Calculated properties

SrO4 in P2/m | DFT-r2SCAN | average volume per atom 15 Å³/atom